Relaxed structures from a DFT study of these cases:
- a Ga dangling bond (backed by three N) with added H near the interface of Si3N4 on GaN(1-100)
- a Ga dangling bond (backed by three N) near the interface of Si3N4 on GaN(1-100)

They can include metastable forms and reference structures, such as a clean host or a free molecule. Learned potentials proposed many of the starting structures, and made any amorphous part.

A periodic cell (Ga80H18N150Si50, charge +1, net moment 1 μB), relaxed in r2SCAN:
298
Lattice="12.7344 0 0 0 10.3688 0 -0.7444 -0.0573 24.4299" pbc="T T T"
H 7.716 9.906 0.003
Ga 4.685 2.417 0.456
Ga 10.945 2.437 0.533
Ga 7.788 2.584 0.458
N 4.557 4.461 0.531
N 1.426 9.602 0.618
Ga 1.467 2.524 0.666
N 1.293 4.567 0.7
N 7.692 4.598 0.706
N 10.845 9.685 0.697
N 10.829 4.452 0.757
Ga 1.277 7.682 0.915
Ga 4.555 7.742 0.936
Ga 10.837 7.721 0.939
N 4.737 9.683 0.861
Ga 7.714 7.707 0.974
N 7.771 9.645 0.988
N 9.342 1.942 1.546
Ga 12.542 10.329 1.523
N 3.097 1.922 1.604
N 12.545 1.913 1.561
N 6.255 1.982 1.582
Ga 2.952 5.126 1.58
Ga 3.033 10.332 1.642
Ga 9.358 0.005 1.742
Ga 6.103 5.117 1.691
Ga 9.279 5.128 1.747
Ga 12.445 5.136 1.7
Ga 6.222 0.047 1.801
N 2.913 7.077 1.755
N 6.103 7.053 1.843
N 9.284 7.066 1.884
N 12.417 7.094 1.853
Ga 9.341 2.547 3.446
Ga 12.524 2.533 3.438
Ga 3.025 2.551 3.448
N 2.971 4.504 3.445
N 12.529 9.71 3.426
Ga 6.183 2.562 3.457
N 6.128 4.5 3.516
N 12.493 4.483 3.519
N 2.978 9.689 3.477
N 9.307 4.486 3.554
Ga 2.938 7.726 3.57
Ga 6.129 7.741 3.623
Ga 12.48 7.752 3.623
N 6.169 9.703 3.593
N 9.358 9.705 3.559
Ga 9.313 7.743 3.651
N 1.402 1.923 4.372
N 4.594 1.921 4.414
N 7.763 1.922 4.415
N 10.938 1.917 4.396
Ga 1.373 5.131 4.404
Ga 4.535 5.145 4.43
Ga 1.378 10.339 4.381
Ga 4.554 10.34 4.442
Ga 10.966 10.338 4.424
Ga 7.717 5.144 4.462
Ga 10.912 5.133 4.462
N 1.354 7.089 4.485
N 4.523 7.097 4.497
N 7.713 7.094 4.531
N 10.904 7.088 4.537
Ga 7.765 10.344 4.472
Ga 1.389 2.55 6.233
N 1.377 9.692 6.231
Ga 10.937 2.544 6.256
Ga 4.575 2.56 6.259
Ga 7.752 2.556 6.267
N 1.382 4.502 6.258
N 4.553 4.51 6.274
N 7.724 4.502 6.295
N 10.914 4.493 6.3
Ga 1.365 7.733 6.301
Ga 4.54 7.742 6.316
Ga 7.722 7.738 6.34
Ga 10.91 7.73 6.342
N 4.547 9.697 6.274
N 7.755 9.692 6.29
N 10.956 9.687 6.267
N -0.195 1.909 7.19
N 2.976 1.924 7.187
N 6.159 1.928 7.212
N 9.348 1.912 7.197
Ga -0.212 5.126 7.192
Ga 2.966 5.144 7.201
Ga 6.138 5.147 7.217
Ga 9.314 5.129 7.22
N 2.95 7.097 7.224
N 6.127 7.101 7.244
N 9.308 7.082 7.246
N 12.512 7.081 7.223
Ga -0.191 10.324 7.185
Ga 2.952 10.339 7.173
Ga 6.151 10.344 7.162
Ga 9.358 10.328 7.168
Ga -0.187 2.528 9.043
Ga 9.348 2.541 9.045
Ga 2.984 2.574 9.027
N -0.208 4.479 9.034
Ga -0.239 7.717 9.038
Ga 2.951 7.746 9.039
N -0.178 9.673 9.03
N 2.961 9.701 9.011
N 6.155 9.711 8.98
N 9.352 9.668 8.985
Ga 6.164 2.579 9.06
N 2.985 4.522 9.053
N 6.146 4.521 9.06
N 9.296 4.487 9.066
Ga 9.289 7.714 9.066
Ga 6.13 7.756 9.065
Ga 4.566 0.022 9.861
Ga 10.914 5.085 9.941
N 10.891 7.038 9.939
N 1.351 7.085 9.95
Ga 7.763 10.337 9.858
Ga 10.941 10.283 9.902
N 1.421 1.904 9.993
N 7.763 1.928 10.002
N 10.951 1.867 9.972
N 4.557 1.979 10.01
Ga 1.38 5.126 9.957
Ga 7.71 5.136 10.03
Ga 4.577 5.161 10.007
N 4.534 7.113 9.978
N 7.696 7.088 10.032
Ga 1.402 10.32 9.987
N 7.769 9.662 11.639
N 4.617 9.764 11.64
Ga 10.832 7.642 11.747
Ga 1.298 7.735 11.745
N 10.951 9.582 11.697
Ga 1.464 2.528 11.829
Ga 10.986 2.458 11.818
N 10.906 4.399 11.755
N 1.408 4.474 11.787
Ga 4.481 7.805 11.765
Ga 7.796 2.584 11.853
Ga 4.564 2.661 11.866
N 7.658 4.533 11.902
N 4.61 4.608 11.882
Ga 7.642 7.731 11.866
N 1.438 9.691 11.856
Ga 6.227 0.039 12.507
N -0.316 6.975 12.644
Ga 9.364 10.158 12.586
N 6.174 1.95 12.656
Ga -0.23 4.971 12.708
N 2.854 7.106 12.71
Ga -0.215 10.267 12.743
N 9.387 1.727 12.796
N -0.091 1.866 12.753
Ga 9.332 4.929 12.777
Ga 2.946 5.165 12.765
N 9.272 6.922 12.776
Ga 3.143 10.328 12.764
N 6.002 7.347 12.926
N 3.038 1.919 12.977
Ga 6.12 5.268 13.038
H 6.165 2.138 13.661
H 11.989 9.931 14.136
Si 2.678 7.988 14.235
N 3.875 9.161 14.155
N 8.904 9.176 14.201
Si -0.308 7.499 14.284
Si 5.467 8.488 14.331
N 6.449 9.889 14.322
N 9.292 3.873 14.373
N -0.294 4.066 14.355
N 3.168 4.342 14.415
Si 9.246 7.476 14.44
Si 9.596 2.189 14.513
Si -0.091 2.4 14.463
Si 2.916 2.655 14.646
N 1.069 8.476 14.618
N 10.85 7.75 14.946
N 6.026 4.977 14.989
N 11.18 1.794 15.131
Si 7.873 10.067 15.252
N 1.405 2.149 15.395
N 0.176 6.357 15.432
Si 4.478 4.408 15.523
N 8.419 6.311 15.497
H 11.2 0.901 15.61
N 8.61 1.217 15.648
N 2.85 7.118 15.683
N 4.282 2.638 15.798
N 5.573 7.554 15.752
Si 9.175 4.661 15.865
Si -0.379 4.847 15.851
Si 6.749 6.278 16.046
H 10.908 7.782 15.963
Si 1.253 7.452 16.095
H 7.312 3.501 16.474
N 10.762 4.855 16.512
N 7.689 9.057 16.582
Si 4.176 7.1 16.689
H 6.73 8.734 16.687
N 2.228 0.108 16.89
N 8.243 3.547 16.887
N 4.264 5.36 16.982
Si 1.621 1.756 17.142
H 1.593 4.871 17.089
N 0.642 4.535 17.22
Si 8.658 1.887 17.338
Si 4.427 2.234 17.47
N 0.793 8.024 17.574
H 9.9 9.768 17.61
N 6.615 6.242 17.891
Si 1.041 9.724 17.855
N 12.045 9.954 17.939
N 4.789 0.59 18.017
Si 8.528 9.469 17.996
N 2.853 2.522 18.135
Si 10.851 5.361 18.119
N 3.839 8.093 18.067
Si 3.432 9.839 18.095
N 5.628 3.282 18.231
N 7.739 0.672 18.328
N 0.237 2.017 18.263
N 10.11 2.126 18.288
Si 5.37 5.08 18.253
N 10.89 7.057 18.294
Si 12.083 8.215 18.483
Si 11.511 1.054 18.719
Si 0.375 3.724 18.716
H 2.335 6.197 18.86
Si 6.198 0.27 19.041
N 9.328 5.141 18.975
N 8.447 8.07 18.98
N 11.581 4.247 19.23
N 2.093 9.851 19.235
Si 6.844 7.496 19.294
Si 9.975 3.537 19.426
Si 9.535 6.845 19.405
Si 3.42 7.002 19.415
N 6.028 8.996 19.416
N 4.77 5.859 19.704
Si 5.803 2.771 19.907
Si 2.763 2.892 19.86
N 1.575 4.178 19.907
H 7.521 4.35 19.892
N -0.141 8.361 20.085
H 5.335 8.931 20.16
N 11.043 0.447 20.362
N 6.006 1.172 20.512
N 4.32 3.276 20.492
Si 1.491 8.936 20.524
N 6.971 3.834 20.583
N 2.83 7.839 20.814
N 9.464 2.839 20.939
N 2.129 1.817 21.007
H 12.077 3.377 20.978
N 9.99 6.889 21.015
N 6.883 7.21 21.015
Si 4.779 4.803 21.116
H 10.705 6.185 21.222
Si 11.874 9.5 21.176
H 7.024 6.253 21.303
H 2.807 1.179 21.402
N -0.623 2.524 21.524
Si 1.745 4.986 21.464
Si 10.628 1.707 21.558
N 0.696 9.789 21.806
Si 8.031 3.233 21.884
N 3.347 5.212 21.876
Si 0.962 2.32 22.152
Si 5.888 1.006 22.305
N 1.155 6.396 22.353
Si 9.787 7.824 22.398
H 11.556 3.891 22.489
Si 2.62 7.452 22.508
Si 6.938 8.261 22.453
N 10.985 9.054 22.543
N 8.516 9.029 22.645
N 1.206 3.922 22.657
N 5.578 4.843 22.688
N 5.74 9.581 22.67
N 7.123 2.098 22.907
N 8.445 4.604 22.86
N 11.446 4.841 22.861
N 2.685 9.181 23.109
N 10.148 1.32 23.196
N 4.428 1.253 23.305
Si 0.325 5.199 23.43
Si 4.069 5.286 23.435
Si 9.836 10.02 23.392
Si 1.213 10.079 23.387
Si 6.99 5.328 23.532
Si 4.183 9.917 23.536
N 1.02 1.389 23.564
Si 9.949 5.153 23.587
N 9.894 6.816 23.741
N 3.742 6.919 23.684
N 6.893 7.025 23.657
H 0.012 6.792 24.098

A periodic cell (Ga80H18N150Si50, charge +2), relaxed in r2SCAN:
298
Lattice="12.7344 0 0 0 10.3688 0 -0.7444 -0.0573 24.4299" pbc="T T T"
H 7.717 9.914 0
Ga 4.687 2.415 0.47
Ga 10.942 2.444 0.547
Ga 7.788 2.585 0.467
N 4.552 4.461 0.539
N 1.42 9.602 0.608
Ga 1.463 2.52 0.684
N 10.83 4.458 0.749
N 1.294 4.566 0.686
N 7.69 4.602 0.704
N 10.842 9.689 0.693
Ga 1.271 7.687 0.923
Ga 4.56 7.741 0.928
Ga 10.829 7.726 0.944
N 4.739 9.683 0.854
Ga 7.713 7.713 0.975
N 7.771 9.649 0.983
N 9.34 1.946 1.546
Ga 12.535 10.33 1.532
N 3.095 1.921 1.605
N 12.543 1.915 1.561
N 6.254 1.982 1.582
Ga 2.949 5.126 1.591
Ga 9.354 0.009 1.748
Ga 6.106 5.119 1.702
Ga 12.442 5.135 1.705
N 2.913 7.08 1.737
Ga 3.036 10.332 1.651
Ga 6.224 0.046 1.806
Ga 9.277 5.131 1.753
N 6.101 7.055 1.835
N 12.415 7.096 1.844
N 9.28 7.069 1.881
Ga 12.521 2.534 3.448
N 2.967 4.505 3.443
N 12.526 9.71 3.421
Ga 9.339 2.549 3.455
Ga 3.023 2.551 3.457
Ga 6.181 2.562 3.465
N 6.127 4.5 3.516
N 12.491 4.484 3.515
N 2.977 9.688 3.473
N 9.305 4.487 3.553
Ga 2.937 7.726 3.569
Ga 6.127 7.742 3.625
Ga 12.477 7.753 3.625
N 6.166 9.703 3.59
N 9.356 9.706 3.556
Ga 9.309 7.745 3.655
N 1.4 1.922 4.37
N 4.592 1.921 4.412
N 7.761 1.922 4.414
N 10.936 1.917 4.395
Ga 1.37 5.132 4.41
Ga 4.533 5.146 4.436
Ga 1.376 10.339 4.384
Ga 4.552 10.34 4.447
Ga 10.962 10.338 4.428
Ga 7.716 5.145 4.469
Ga 10.909 5.134 4.467
N 1.353 7.089 4.476
N 4.52 7.097 4.491
N 7.709 7.094 4.528
N 10.902 7.089 4.531
Ga 7.763 10.344 4.477
Ga 1.386 2.55 6.238
N 1.374 9.691 6.227
Ga 10.934 2.545 6.261
Ga 4.572 2.561 6.264
Ga 7.749 2.557 6.272
N 1.379 4.502 6.255
N 4.55 4.511 6.272
N 7.721 4.503 6.294
N 10.911 4.494 6.298
Ga 1.363 7.733 6.301
Ga 4.538 7.743 6.317
Ga 7.719 7.739 6.342
Ga 10.906 7.73 6.344
N 4.544 9.697 6.271
N 7.752 9.693 6.288
N 10.952 9.688 6.264
N -0.198 1.908 7.187
N 2.973 1.924 7.184
N 6.156 1.929 7.211
N 9.345 1.912 7.195
Ga -0.215 5.127 7.194
Ga 2.963 5.145 7.203
Ga 6.135 5.149 7.22
Ga 9.311 5.131 7.223
N 2.948 7.098 7.22
N 6.124 7.103 7.243
N 9.305 7.083 7.244
N 12.51 7.081 7.217
Ga -0.194 10.324 7.186
Ga 2.949 10.339 7.174
Ga 6.148 10.345 7.165
Ga 9.354 10.328 7.171
Ga -0.192 2.529 9.043
Ga 9.344 2.543 9.045
Ga 2.981 2.575 9.028
N -0.211 4.479 9.032
Ga -0.243 7.718 9.037
Ga 2.948 7.747 9.038
N -0.182 9.673 9.026
N 2.958 9.702 9.009
N 6.151 9.714 8.98
N 9.345 9.67 8.985
Ga 6.161 2.581 9.062
N 2.982 4.523 9.051
N 6.142 4.524 9.06
N 9.291 4.49 9.065
Ga 9.285 7.717 9.069
Ga 6.128 7.759 9.067
Ga 4.562 0.024 9.863
Ga 10.91 5.088 9.939
N 10.888 7.04 9.936
N 1.349 7.085 9.945
Ga 7.758 10.341 9.864
Ga 10.936 10.284 9.9
N 1.417 1.903 9.989
N 7.76 1.933 9.999
N 10.947 1.869 9.967
N 4.553 1.981 10.008
Ga 1.377 5.126 9.954
Ga 7.706 5.143 10.031
Ga 4.573 5.165 10.007
N 4.53 7.116 9.978
N 7.692 7.094 10.034
Ga 1.397 10.319 9.985
N 7.76 9.672 11.643
N 4.61 9.768 11.642
Ga 10.829 7.645 11.746
Ga 1.294 7.735 11.739
N 10.945 9.585 11.692
Ga 1.458 2.526 11.824
Ga 10.978 2.458 11.813
Ga 7.792 2.59 11.85
N 10.9 4.4 11.752
N 1.404 4.472 11.784
Ga 4.479 7.81 11.765
Ga 4.562 2.666 11.861
N 7.655 4.541 11.903
N 4.606 4.614 11.883
Ga 7.641 7.744 11.873
N 1.432 9.69 11.855
Ga 6.218 0.047 12.516
N -0.314 6.974 12.639
Ga 9.361 10.155 12.599
N -0.097 1.859 12.748
N 6.17 1.961 12.652
Ga -0.236 4.97 12.697
N 2.849 7.107 12.71
Ga -0.226 10.258 12.738
N 9.383 1.733 12.793
Ga 9.329 4.946 12.772
Ga 2.941 5.168 12.76
N 9.269 6.935 12.775
Ga 3.134 10.332 12.759
N 5.996 7.359 12.934
N 3.034 1.924 12.974
Ga 6.118 5.28 13.032
H 6.16 2.147 13.657
H 11.976 9.911 14.131
Si 2.668 7.989 14.23
N 3.855 9.167 14.157
N 8.922 9.193 14.206
N -0.304 4.057 14.345
Si -0.307 7.477 14.284
Si 5.455 8.512 14.335
N 6.402 9.927 14.342
Si -0.102 2.392 14.45
N 9.292 3.885 14.372
N 3.162 4.349 14.417
Si 9.258 7.514 14.437
Si 9.591 2.199 14.502
Si 2.914 2.659 14.633
N 1.06 8.473 14.626
N 6.022 4.987 14.994
N 10.866 7.654 14.967
N 11.171 1.794 15.132
Si 7.865 10.063 15.213
N 1.402 2.148 15.387
N 0.215 6.332 15.423
Si 4.473 4.415 15.519
N 8.419 6.329 15.504
H 11.184 0.872 15.553
N 8.595 1.229 15.638
N 2.855 7.128 15.686
N 4.281 2.643 15.792
Si -0.378 4.838 15.836
N 5.573 7.567 15.758
Si 9.176 4.685 15.853
Si 6.748 6.289 16.035
H 10.923 7.592 15.981
Si 1.257 7.451 16.093
H 7.314 3.51 16.451
N 10.765 4.856 16.51
N 7.675 9.077 16.572
Si 4.18 7.105 16.686
H 6.719 8.743 16.674
N 2.229 0.105 16.891
N 8.239 3.556 16.88
N 4.258 5.364 16.988
Si 1.619 1.754 17.117
H 1.59 4.866 17.079
N 0.641 4.527 17.212
Si 8.651 1.886 17.313
Si 4.429 2.234 17.454
N 0.794 8.018 17.579
H 9.903 9.772 17.597
Si 1.04 9.719 17.85
N 6.606 6.251 17.904
N 12.046 9.949 17.948
N 4.788 0.596 18.017
Si 8.53 9.472 17.972
N 2.849 2.519 18.119
Si 10.855 5.356 18.114
N 3.842 8.095 18.074
Si 3.435 9.841 18.092
N 5.625 3.286 18.233
N 7.741 0.675 18.319
N 0.236 2.013 18.256
N 10.1 2.12 18.285
Si 5.364 5.089 18.255
N 10.895 7.049 18.303
Si 12.084 8.212 18.482
Si 11.509 1.057 18.699
Si 0.365 3.718 18.693
H 2.324 6.206 18.867
Si 6.201 0.27 19.03
N 9.325 5.137 18.969
N 8.45 8.077 18.968
N 11.577 4.236 19.232
N 2.094 9.85 19.236
Si 6.848 7.501 19.279
Si 9.964 3.533 19.416
Si 9.532 6.846 19.396
Si 3.423 7.006 19.413
N 6.027 8.999 19.408
N 4.749 5.849 19.722
Si 2.763 2.892 19.827
Si 5.81 2.762 19.898
N 1.571 4.178 19.886
H 7.499 4.37 19.903
N -0.144 8.36 20.092
H 5.348 8.936 20.163
N 11.061 0.472 20.368
N 6.019 1.171 20.508
N 4.315 3.261 20.475
Si 1.488 8.938 20.519
N 6.953 3.844 20.59
N 2.825 7.828 20.82
N 9.459 2.845 20.938
H -0.629 3.324 20.904
N 2.148 1.827 21.007
N 9.973 6.888 21.012
N 6.881 7.22 21.006
Si 4.788 4.782 21.12
H 10.682 6.179 21.224
Si 11.875 9.503 21.179
H 7 6.262 21.3
H 2.849 1.219 21.416
Si 1.727 4.988 21.43
N -0.609 2.506 21.506
Si 10.609 1.713 21.567
N 0.699 9.8 21.807
Si 8.022 3.238 21.886
N 3.327 5.093 21.903
Si 0.969 2.301 22.148
Si 5.891 1.011 22.303
H 11.538 3.95 22.425
N 1.199 6.388 22.368
Si 9.774 7.829 22.391
Si 6.936 8.272 22.445
Si 2.624 7.502 22.521
N 10.979 9.054 22.536
N 1.129 3.93 22.605
N 8.511 9.04 22.635
N 5.572 4.853 22.692
N 5.736 9.588 22.665
N 11.431 4.874 22.839
N 7.12 2.105 22.906
N 8.439 4.612 22.854
N 2.687 9.199 23.107
N 10.151 1.325 23.197
N 4.426 1.264 23.296
Si 0.302 5.221 23.446
Si 4.063 5.27 23.45
Si 9.834 10.024 23.395
Si 1.21 10.088 23.395
Si 6.989 5.33 23.537
Si 4.191 9.933 23.54
N 1.032 1.4 23.567
Si 9.936 5.162 23.587
N 6.891 7.032 23.649
N 9.875 6.826 23.739
N 3.74 6.913 23.66
H -0.023 6.77 24.098

A periodic cell (Ga80H18N150Si50, charge +1, net moment 1 μB), relaxed in r2SCAN:
298
Lattice="12.7344 0 0 0 10.3688 0 -0.7444 -0.0573 24.4299" pbc="T T T"
H 7.716 9.906 0.003
Ga 4.681 2.418 0.456
Ga 10.942 2.437 0.535
Ga 7.786 2.585 0.457
N 4.553 4.462 0.532
N 1.422 9.601 0.62
Ga 1.464 2.525 0.671
N 1.288 4.567 0.704
N 7.689 4.599 0.705
N 10.843 9.686 0.696
N 10.826 4.452 0.757
Ga 1.275 7.681 0.919
Ga 4.553 7.744 0.939
Ga 10.834 7.721 0.939
N 4.734 9.684 0.86
Ga 7.713 7.706 0.972
N 7.77 9.644 0.988
N 9.34 1.941 1.547
Ga 12.539 10.327 1.525
N 3.094 1.92 1.606
N 12.542 1.911 1.564
N 6.253 1.981 1.582
Ga 2.949 5.124 1.582
Ga 3.03 10.33 1.644
Ga 9.357 0.003 1.743
Ga 6.101 5.115 1.691
Ga 9.275 5.125 1.747
Ga 12.44 5.133 1.702
Ga 6.22 0.046 1.799
N 2.911 7.075 1.756
N 6.101 7.051 1.841
N 9.282 7.064 1.882
N 12.413 7.091 1.854
Ga 9.342 2.541 3.447
Ga 12.523 2.526 3.441
N 2.97 4.498 3.446
N 12.529 9.703 3.428
Ga 3.025 2.546 3.45
Ga 6.184 2.556 3.457
N 6.128 4.494 3.515
N 12.492 4.476 3.521
N 2.976 9.683 3.478
N 9.307 4.479 3.554
Ga 2.937 7.72 3.571
Ga 6.129 7.735 3.621
Ga 12.479 7.745 3.624
N 6.168 9.697 3.59
N 9.361 9.697 3.559
Ga 9.313 7.735 3.651
N 1.401 1.914 4.376
N 4.594 1.913 4.414
N 7.765 1.914 4.415
N 10.939 1.907 4.4
Ga 1.373 5.122 4.405
Ga 4.536 5.138 4.431
Ga 1.377 10.331 4.384
Ga 4.553 10.332 4.44
Ga 10.967 10.328 4.427
Ga 7.718 5.135 4.462
Ga 10.911 5.122 4.464
N 1.353 7.08 4.485
N 4.523 7.09 4.495
N 7.712 7.084 4.527
N 10.903 7.077 4.536
Ga 7.766 10.335 4.467
Ga 1.391 2.537 6.237
N 1.378 9.678 6.236
Ga 7.757 2.543 6.268
Ga 10.942 2.527 6.261
Ga 4.578 2.55 6.259
N 1.386 4.488 6.258
N 4.556 4.5 6.273
N 7.728 4.488 6.294
N 10.918 4.476 6.301
Ga 1.367 7.719 6.302
Ga 4.543 7.732 6.313
Ga 7.722 7.724 6.336
Ga 10.909 7.713 6.343
N 4.545 9.687 6.27
N 7.757 9.678 6.28
N 10.96 9.671 6.272
N -0.19 1.887 7.199
N 2.98 1.912 7.189
N 6.163 1.916 7.209
N 9.354 1.892 7.202
Ga -0.209 5.107 7.192
Ga 2.971 5.132 7.2
Ga 6.143 5.135 7.217
Ga 9.317 5.109 7.222
N -0.221 7.064 7.221
N 2.954 7.085 7.221
N 6.128 7.088 7.241
N 9.306 7.062 7.24
Ga -0.187 10.303 7.195
Ga 2.954 10.327 7.174
Ga 6.154 10.332 7.15
Ga 9.355 10.309 7.162
Ga 2.994 2.561 9.03
N -0.195 4.447 9.032
Ga -0.242 7.685 9.039
Ga 2.96 7.738 9.032
N 9.344 9.641 8.975
N 2.962 9.693 9.014
N 6.159 9.696 8.959
Ga -0.175 2.5 9.053
Ga 9.355 2.512 9.054
Ga 6.175 2.567 9.058
N 2.995 4.508 9.052
N 6.153 4.508 9.06
N 9.298 4.455 9.065
Ga 6.137 7.742 9.062
Ga 9.284 7.685 9.061
N -0.173 9.645 9.054
Ga 4.582 0.013 9.846
Ga 10.921 5.023 9.938
N 10.888 6.975 9.912
N 1.36 7.064 9.934
Ga 7.755 10.317 9.858
Ga 10.928 10.258 9.876
N 10.968 1.827 9.993
N 1.433 1.889 10.009
N 7.771 1.908 10
N 4.567 1.97 10.009
Ga 1.39 5.102 9.952
Ga 7.717 5.12 10.039
Ga 4.586 5.154 10.005
N 4.537 7.104 9.975
N 7.696 7.072 10.034
Ga 1.409 10.312 10.008
N 10.733 9.439 11.622
N 7.729 9.645 11.624
N 4.67 9.749 11.612
Ga 10.776 7.502 11.729
Ga 1.313 7.709 11.717
Ga 1.5 2.512 11.844
N 10.922 4.33 11.76
N 1.424 4.453 11.784
Ga 4.503 7.796 11.765
Ga 11.025 2.369 11.86
Ga 7.817 2.569 11.851
Ga 4.6 2.671 11.86
N 7.668 4.514 11.906
N 4.623 4.612 11.883
Ga 7.636 7.721 11.882
N 1.551 9.665 11.864
H 11.52 9.706 12.236
Ga 6.239 0.037 12.539
N 6.194 1.954 12.649
N -0.308 6.942 12.596
Ga 9.262 10.121 12.643
Ga 3.259 -0.017 12.725
Ga -0.22 4.928 12.693
N 2.853 7.087 12.707
N 9.403 1.692 12.806
N 0.002 1.818 12.843
Ga 9.34 4.896 12.793
Ga 2.958 5.153 12.762
N 9.249 6.88 12.776
N 5.999 7.352 12.938
N 3.078 1.924 12.984
Ga 6.133 5.28 13.054
Ga 0.337 10.203 13.285
H 6.183 2.135 13.656
N 3.849 9.183 14.128
Si -0.331 7.414 14.246
Si 2.678 8.007 14.189
N 8.925 9.169 14.225
N 9.316 3.849 14.387
N -0.306 4.077 14.369
N 3.165 4.352 14.421
Si 9.255 7.514 14.438
Si 5.459 8.551 14.352
N 6.361 9.977 14.373
Si 9.595 2.157 14.529
Si -0.083 2.424 14.507
N 0.997 8.574 14.531
Si 2.937 2.663 14.653
N 10.876 7.546 14.931
N 6.025 4.996 15.003
N 11.197 1.743 15.125
Si 7.855 10.033 15.21
N 1.419 2.153 15.409
N 0.32 6.347 15.375
Si 4.478 4.429 15.528
N 8.422 6.315 15.499
N 8.593 1.211 15.646
H 11.21 0.891 15.674
N 2.825 7.237 15.681
N 5.545 7.567 15.739
N 4.284 2.658 15.809
Si 9.186 4.676 15.861
Si -0.346 4.884 15.853
H 10.944 7.409 15.935
Si 6.756 6.318 16.046
Si 1.238 7.521 16.106
H 7.327 3.528 16.462
N 10.788 4.896 16.506
N 7.643 9.042 16.569
Si 4.162 7.136 16.681
H 6.66 8.852 16.732
N 2.209 0.116 16.901
N 8.254 3.561 16.887
N 4.228 5.394 16.974
H 1.608 4.894 17.115
Si 1.622 1.771 17.161
N 0.654 4.56 17.232
Si 8.644 1.887 17.316
Si 4.427 2.248 17.476
N 0.759 8.058 17.573
H 9.883 9.756 17.563
N 6.594 6.266 17.891
Si 1.022 9.756 17.884
N 12.026 9.982 17.944
N 4.779 0.604 18.024
Si 8.512 9.467 17.96
N 2.851 2.533 18.145
Si 10.848 5.375 18.123
N 3.821 8.109 18.072
Si 3.422 9.852 18.105
N 5.615 3.308 18.232
Si 5.347 5.107 18.244
N 7.732 0.672 18.317
N 0.231 2.035 18.266
N 10.099 2.137 18.282
N 10.878 7.071 18.298
Si 12.048 8.247 18.483
Si 11.492 1.077 18.724
Si 0.371 3.74 18.723
H 2.308 6.221 18.859
Si 6.198 0.28 19.041
N 9.322 5.151 18.97
N 8.438 8.085 18.976
N 11.574 4.257 19.231
N 2.083 9.866 19.25
Si 6.836 7.513 19.289
Si 9.963 3.545 19.419
Si 9.519 6.856 19.401
Si 3.403 7.012 19.416
N 6.016 9.009 19.419
N 4.744 5.866 19.701
Si 5.797 2.788 19.906
Si 2.759 2.902 19.87
N 1.57 4.188 19.914
H 7.513 4.366 19.891
N -0.154 8.382 20.08
H 5.322 8.942 20.16
N 11.034 0.463 20.366
N 6.005 1.188 20.509
N 4.315 3.284 20.501
Si 1.479 8.943 20.533
N 6.965 3.849 20.583
N 2.816 7.846 20.817
N 9.457 2.849 20.937
N 2.121 1.825 21.012
H 12.071 3.385 20.983
N 9.972 6.893 21.014
N 6.869 7.218 21.011
Si 4.771 4.816 21.117
H 10.683 6.184 21.218
Si 11.863 9.514 21.178
H 7.037 6.263 21.293
H 2.798 1.184 21.405
N -0.63 2.534 21.531
Si 1.738 4.994 21.47
Si 10.619 1.719 21.561
N 0.684 9.795 21.813
Si 8.024 3.242 21.882
N 3.34 5.224 21.88
Si 0.955 2.328 22.158
Si 5.883 1.015 22.302
N 1.147 6.403 22.358
Si 9.778 7.828 22.398
H 11.552 3.895 22.494
Si 2.614 7.455 22.51
Si 6.929 8.266 22.45
N 10.975 9.059 22.541
N 8.507 9.034 22.647
N 1.203 3.928 22.663
N 5.572 4.849 22.688
N 5.733 9.588 22.667
N 7.117 2.106 22.905
N 8.44 4.61 22.86
N 11.441 4.846 22.863
N 2.679 9.186 23.109
N 10.14 1.325 23.198
N 4.423 1.257 23.305
Si 0.319 5.204 23.435
Si 4.064 5.29 23.437
Si 9.828 10.024 23.391
Si 1.207 10.083 23.391
Si 6.984 5.332 23.531
Si 4.178 9.922 23.535
N 1.014 1.393 23.568
Si 9.944 5.157 23.587
N 9.889 6.82 23.74
N 3.737 6.924 23.687
N 6.888 7.03 23.655
H 0.004 6.791 24.103
